Computed values

We ran r²SCAN on CoGa3Y in Pm-3m and found that its cell volume per atom is 16.6 A^3/atom.